Simulation summary

Crystal; Symmetry; System; Functional; Result
ordered MgS0.5Te0.5; No. 156; -3% uniaxial strain along [0001], other dimensions held; r2SCAN; minimum optical phonon frequency ω_min at the Γ point (imaginary modes negative) 30.57 cm⁻¹
MgTiRhTl; No. 216; -; GW (G0W0 from r2SCAN); computed direct gap E_g,dir 1.203 eV